Calculated properties

MoP(0001) (P6̄m2)/LaAlO₃(101̄1) (R3̄c) stack, fit 4 | r2SCAN+rVV10 with HSE06 band edges (remark: this method failed a lab check: a barrier's change between two metals on one substrate) | electron barrier height: 1.38 eV | hole barrier height: 3.86 eV
Fm-3m Al(111) on F-43m InP(111)A, fit 4 | r2SCAN+rVV10 with HSE06 band edges (remark: this method failed a lab check: a barrier's change between two metals on one substrate) | electron barrier height: 0.815 eV | hole barrier height: 0.567 eV [experiment: Al on InP: Schottky barrier for electrons 0.52 eV (300 K, n-type), Schottky barrier for holes 1.12 eV ((100) face, 300 K, p-type, chemically etched surface, C-V)]
Ni(111)/WSSe monolayer (S side down) contact | r2SCAN+rVV10 with HSE06 band edges (remark: this method failed a lab check: a barrier's change between two contacts, against spectra) | electron barrier height: 0.717 eV | hole barrier height: 1.21 eV
YAg(110) (Pm3̄m)/AlAs(110) (F4̄3m) stack | r2SCAN+rVV10 with HSE06 band edges (remark: this method failed a lab check: a barrier's change between two metals on one substrate) | electron barrier height: 0.661 eV | hole barrier height: 1.32 eV
MoSi₂(110)/α-In₂Se₃ monolayer (octahedral In down) contact | r2SCAN+rVV10 with HSE06 band edges (remark: this method failed a lab check: a barrier's change between two contacts, against spectra) | electron barrier height: -0.558 eV | hole barrier height: 2.10 eV
Mo(111) (Im3̄m)/Ca₃Ti₂O₇(100) (Cmc2₁) stack | r2SCAN+rVV10 with HSE06 band edges (remark: this method failed a lab check: a barrier's change between two metals on one substrate) | electron barrier height: 0.271 eV | hole barrier height: 3.76 eV
Cu(111) (Fm3̄m)/InF₃(0001) (R3̄c) stack | r2SCAN+rVV10 with HSE06 band edges (remark: this method failed a lab check: a barrier's change between two metals on one substrate) | electron barrier height: 1.32 eV | hole barrier height: 5.12 eV
Fm-3m Ag(111) on Pbcm CaNb2O4(010) | r2SCAN+rVV10 with HSE06 band edges (remark: this method failed a lab check: a barrier's change between two metals on one substrate) | electron barrier height: 2.04 eV | hole barrier height: 0.0558 eV